First-principles data

formula  space group  system  theory  remark  result
Mg2RuCoSb2  #15  point defect Ru_{Sb}[0], 24 atoms/cell  HSE06  -  density of states within about 0.4 eV of the Fermi level 0.303 states/eV per atom; spin polarisation near the Fermi level 20.28 %
CrB-type tungsten monoboride  -  point defect Mo_{W}, substituted fraction x = 1/14  mBEEF  -  density of states within about 0.4 eV of the Fermi level 0.373 states/eV per atom
Y4AuAl3  #123  point defect V_{Y}[0] (14-fold site), 32 atoms/cell  HISS  -  density of states within about 0.4 eV of the Fermi level 0.390 states/eV per atom
CoNi2Cu3Al6  #65  point defect Cd_{Al} (8-fold site), with 16.7% cadmium  HSEsol  -  density of states within about 0.4 eV of the Fermi level 0.227 states/eV per atom; spin polarisation near the Fermi level -9.50 %; net spin moment of the cell 1.097 μB; largest spin moment on one atom 1.282 μB
β-ZrSi  Cmcm  Pb substituting for Si, 1 in 12  mBEEF  -  density of states within about 0.4 eV of the Fermi level 0.347 states/eV per atom
Hf2Ti3Si4  P21/c  Al substituting for Si (next to 3 Hf, 1 Si and 5 Ti), 6.25% Al  PBEsol  -  density of states within about 0.4 eV of the Fermi level 0.626 states/eV per atom
zinc  #166  point defect Cd_{Zn} (site 1 of 2), with 3.7% cadmium  PBEsol  doubtful: the result may owe much to the strain of another method's geometry  density of states within about 0.4 eV of the Fermi level 0.207 states/eV per atom
Sc5Co4Ni  #123  point defect Ru_{Co} (site 1 of 2), substituted fraction x = 1/16  r²SCAN  -  density of states within about 0.4 eV of the Fermi level 0.450 states/eV per atom; spin polarisation near the Fermi level 4.58 %; net spin moment of the cell 4.555 μB; largest spin moment on one atom 1.158 μB
La2Pd4InSi3  #115  point defect Au_{Pd} (site 3 of 3), substituted fraction x = 1/16  HSE06  -  density of states within about 0.4 eV of the Fermi level 0.437 states/eV per atom
Ti5VAu2  #115  point defect v_{Au}[0], 32 atoms/cell  PBEsol  -  density of states within about 0.4 eV of the Fermi level 1.085 states/eV per atom; spin polarisation near the Fermi level -0.20 %; net spin moment of the cell 0.710 μB; largest spin moment on one atom 0.382 μB
MgMo2Si2  #127  point defect V_{Mo}[0], 30 atoms/cell  r²SCAN  -  density of states within about 0.4 eV of the Fermi level 0.287 states/eV per atom
La2RuAgC  #123  -  SCAN+rVV10  -  density of states within about 0.4 eV of the Fermi level 0.481 states/eV per atom
Hf2TiCu4Si4  #12  point defect Cu_{Si}[0] (next to 2 Cu, 4 Hf, 1 Si and 2 Ti), 33 atoms/cell  r²SCAN  -  density of states within about 0.4 eV of the Fermi level 0.383 states/eV per atom
Sc4Ru3Rh  #69  -  SOGGA  -  density of states within about 0.4 eV of the Fermi level 0.758 states/eV per atom
TiV2  #227  -  PBEsol  -  density of states within about 0.4 eV of the Fermi level 2.152 states/eV per atom
FeAlGe  #107  -  r²SCAN  -  density of states within about 0.4 eV of the Fermi level 0.179 states/eV per atom; spin polarisation near the Fermi level 87.53 %; largest spin moment on one atom 1.310 μB
Zr3SnN  #63  point defect O_{N}, substituted fraction x = 1/6  r²SCAN  -  density of states within about 0.4 eV of the Fermi level 0.477 states/eV per atom
Sc3PTe  #2  point defect V_{Sc}[0] (site 1 of 3), 30 atoms/cell  PBEsol  -  density of states within about 0.4 eV of the Fermi level 0.789 states/eV per atom
Li2AuGe  #216  -  r2SCAN+rVV10  -  density of states within about 0.4 eV of the Fermi level 0.237 states/eV per atom
NiAl2  I4/mmm  Si substituting for Al (10-fold site), 1 in 20  BEEF-vdW  -  density of states within about 0.4 eV of the Fermi level 0.377 states/eV per atom
NbMoN2  #162  -  HSE12  -  density of states within about 0.4 eV of the Fermi level 0.348 states/eV per atom
CaYRh2  P4/mmm  -  HISS  -  density of states within about 0.4 eV of the Fermi level 0.276 states/eV per atom
Sc6IrSb2  #157  point defect V_{Sb}[0], 27 atoms/cell  PBEsol  -  density of states within about 0.4 eV of the Fermi level 1.153 states/eV per atom
LuAlSi  #63  point defect V_{Al}[0], 36 atoms/cell  r²SCAN  -  density of states within about 0.4 eV of the Fermi level 0.309 states/eV per atom